Computed values

Crystal; Space group; System; Theory; Remark; Result
silicon-rich a-SiN:H ([H] = 13 at.%, cell composition Si52N56H16); -; reaction Si-Si + NH3 → Si-NH2 + H-Si of one molecule with one Si-Si bond, minimum over the sampled bonds of this type; r2SCAN+rVV10; "this method missed its lab check on reaction energies; the glass is a bond-switching model"; energy of the product minus that of the free molecule plus the empty glass -2.47 eV
GaN; -; Pb_Ga, defects of charge -1, no scattering by free electrons or holes, mean over crystal directions; r2SCAN + T-matrix and Boltzmann transport; "this method missed its lab check on dopants that give free carriers; the defect's scattering is probably a little low"; "κph (T = 300 K, n_def = 1 × 10¹⁷ cm⁻³) 238 W/m-K; phononic thermal conductivity at 300 K with 1 × 10¹⁸ defects per cubic centimeter 222 W/m-K; lattice thermal conductivity (LTC) with 1 × 10^19 defects/cm^3 at T = 300 K 170 W/m-K; lattice thermal conductivity (LTC) with 1 × 10^20 defects/cm^3 at T = 300 K 75.0 W/m-K"
4H-SiC; -; P_C-Ti_Si, 4H polytype, charge 0, spin 1/2, on the quasi-cubic site of C and the quasi-cubic site of Si, about Cs symmetry, nucleus: P with 3 Si at 2.15 to 2.16 Å and 1 Ti at 2.36 Å, part of the defect, 2.36 Å from the atom with the most spin; HSE06; "not fully relaxed; the isotropic part lacks core polarization"; "smallest-magnitude principal value of the ³¹P hyperfine tensor -63.0 MHz; intermediate-magnitude principal value of the ³¹P hyperfine tensor -65.0 MHz; ³¹P principal hyperfine coupling constant (largest in magnitude) -65.9 MHz"
HfZrO4; Pc; C on O's site next to W on Hf's site, polar orthorhombic phase, Hf and Zr in alternate (001) planes, charge +1, spin 1/2, on the O site with 2 Hf and 1 Zr at a mean 2.11 Å, about C1 symmetry, nucleus: W with 1 C at 1.85 Å and 6 O at 1.99 to 2.28 Å, part of the defect, 1.85 Å from the atom with the most spin; HSE06; this charge is never the stable one; "Voronoi spin population of the atom 0.195 electrons; s-orbital spin population in the atom's PAW sphere 0.010 electrons; local p-channel spin population (PAW-sphere projection) 0.001 electrons; atomic d spin population ρd (PAW sphere) 0.194 electrons; f component of the site's PAW-sphere spin magnetisation 0.008 electrons"
Mg4 cluster adsorbed on clean GaAs(110); -; most stable configuration found, no reaction with the surface; r2SCAN+rVV10; "this method missed its lab check; a larger cell may hold a lower, longer shape; the flat form isn't level"; "binding energy per atom relative to isolated adatoms (positive = bound) -0.02 eV; formation energy per atom with respect to bulk metal 0.21 eV; energy released per atom on forming the adsorbed cluster from free gas-phase atoms (positive if exothermic) 1.61 eV; fragmentation energy into adsorbed clusters of 2 and 2 atoms 0.57 eV"
zinc substituting for hafnium near the interface of amorphous HfO2 on amorphous InGaZnO4; -; layer: amorphous HfO2, distance from interface 2: 1.3 Å, bonded atoms: 6 O; HSE06; "one site in one model; a metastable level; includes a wider rearrangement of the stack; involves a charge at which the stack's own anions bond to each other; this method missed its lab check; includes rebonding"; "vertical charge transition level above the VBM of amorphous InGaZnO4 (charge +1 → 0) 3.05 eV; Franck-Condon shift in the final state of the +1 → 0 charge transition 1.53 eV; vertical charge transition level above the VBM of amorphous InGaZnO4 (charge 0 → +1) 0.37 eV; Franck-Condon shift in the final state of the 0 → +1 charge transition 1.15 eV; ΔQ (+1/0) 5.0 amu^½ Å"
m-HfO2; -; S_O-Sn_Hf, charge +1, spin 1/2, on the O site with 3 Hf at a mean 2.08 Å, about C1 symmetry, nucleus: Sn with 5 O at 2.01 to 2.22 Å and 1 S at 2.33 Å, part of the defect, 2.33 Å from the atom with the most spin; HSE06; "this charge is never the stable one; the isotropic part lacks core polarization"; "smallest-magnitude principal value of the ¹¹⁹Sn hyperfine tensor -1.37 MHz; ¹¹⁹Sn hyperfine A-tensor eigenvalue with the second-largest absolute value 25.6 MHz; largest-magnitude principal value of the ¹¹⁹Sn hyperfine tensor 38.7 MHz"
protolytic elimination of HBr from BBrF2 + HF to form BF3 in the gas phase; -; -; ωB97M-V//ωB97X-D3(BJ); this method missed its lab check on activation energies; activation enthalpy ΔH‡ at 298 K for the singlet pathway from isolated reactants 34.5 kJ mol⁻¹
H2 adsorbed on Al/Ni-terminated NiAl(110) precovered with 4.3 N(CH3)2 per nm²; -; 0.94 nm² cell; rev-vdW-DF2; -; "Bader net charge Q_ads 0.00 e; ΔΦ_ads -0.01 eV; highest-frequency harmonic mode of the adsorbate 4281 cm^-1"
clean Si(001)-(2×1) under −3.0% biaxial strain; -; reaction S (adatom) + Si (top layer) → S (top layer) + Si (adatom) (an adatom's exchange into the top layer), cell cross-section 2.22 nm² parallel to the surface; RPBE//r2SCAN+rVV10; not checked against measurements; "activation barrier, largest rise from a minimum to a saddle 1.51 eV; ΔE‡_rev, largest rise from a minimum to a saddle 0.90 eV"
a-InGaO (In:Ga = 1:2); -; O atom (of those within 4 Å) whose 1s level changes most at an O vacancy (charge 0); r2SCAN with a full core hole; "such values missed their lab check; a learned potential made the glass; some sites may ionize in a larger cell; some sites include a lasting rearrangement of the glass"; "3-site average of the K-edge NEXAFS centroid shift for O bonded to 2 In and 2 Ga, with respect to the same atom in the defect-free cell -0.25 eV; 14-site average of the K-edge NEXAFS centroid shift for O bonded to 1 In and 2 Ga, with respect to the same atom in the defect-free cell -0.06 eV"
MgO; -; Hg_Mg, charge +1, spin 1/2, about D4h symmetry, nucleus: Mg with 6 O at 2.05 to 2.10 Å, 4.26 Å from the atom with the most spin, mean of 4 alike; PBEsol on HSE06 geometries; the isotropic part lacks core polarization; "²⁵Mg Fermi contact term a_iso -1.00 MHz; anisotropic ²⁵Mg hyperfine coupling constant b (A∥ = a + 2b) -0.41 MHz"
clean W(110) surface; -; "C atom (bonded to H and 2 C, and to W of the surface; C-C 1.44 to 1.45 Å, C-surface W 2.52 Å; one of 2 alike) of intact adsorbed benzaldehyde, at a coverage of 0.88/nm²"; RPBE ΔSCF on r2SCAN+rVV10 geometries; its lab check passed, but had no case like this; EB(C 1s) (EF = 0, calibrated to one experimental line) 284.70 eV
amorphous Al2O3 surface with F at an areal density of 7.2 atoms/nm²; -; O atom (bonded to Ru, and to Al of the surface) of intact adsorbed RuO4, at a coverage of 0.90/nm²; r2SCAN ΔSCF on r2SCAN+rVV10 geometries; "its lab check passed, but had no case like this; one small patch, and a learned potential made the glass; the surface is metastable, as it has a lower form; less sure, as electrons probably drifted into a level that the hole pulls down"; "EB(O 1s) (adsorbate-free surface E_vac = 0, calibrated to one experimental line) 539.07 eV; O 1s chemical shift referenced to the substrate's own O 1s line 1.35 eV; O 1s final-state shift vs. the substrate line -1.33 eV"
α-cristobalite SiO2(101) with 4.9 NH2 per nm²; -; "C atom (in C6H18N3Zr; bonded to 3 H and N; one of 6 alike) of the adsorbed product of the step N-H* + Zr(NMe2)4 → N-Zr(NMe2)3* + HNMe2, coverage 0.61 per nm²"; r2SCAN ΔSCF on r2SCAN+rVV10 geometries; "its lab check passed, but had no case like this; one of several forms of this termination; the surface is metastable, as it has a lower form; the product may have lower forms"; EB(C 1s) (adsorbate-free surface E_vac = 0, calibrated to one experimental line) 289.74 eV
clean Ru(0001) surface; -; "surface Ru atom (bonded to 9 Ru, and to Hf of the adsorbate; level with the adsorbate-free surface's top heavy atom) beside intact adsorbed HfCp2Cl2, at a coverage of 0.99/nm²"; PBEsol ΔSCF on r2SCAN+rVV10 geometries; "its lab check passed, but had no case like this; partly dissociated, with a bond stretched by over 18%"; Ru 3d5/2 chemical shift referenced to the substrate's own Ru 3d5/2 line -0.43 eV